Computed values

Crystal & System & Method & Remark & Common logarithm of the net per-site reaction rate in s⁻¹ at 150 °C, competition from other reactions ignored & Common logarithm of the net per-site reaction rate in s⁻¹ at 250 °C, competition from other reactions ignored & Common logarithm of the net per-site reaction rate in s⁻¹ at 350 °C, competition from other reactions ignored \\
\hline
bare TiN(100) & reaction [C2H6N]* + Mo(C6H6)2 → [C2H6N]Mo(C6H6)* + C6H6 at a full inhibitor layer of bis(dimethylamino)dimethylsilane (bound by SiMe2(NMe2)2 → SiC4H12N* + C2H6N*; 1.1 per nm²), 1.78 nm² cell, gas at 10 Pa & transition-state theory on optB88-vdW//r2SCAN+rVV10 & not checked against measurements; a structure isn't fully relaxed; from a constrained structure, not a true saddle; its electronic state is in doubt; other bonds change too; the true top may be higher; with estimated vibrations & -14.6 & -11.8 & -9.8 \\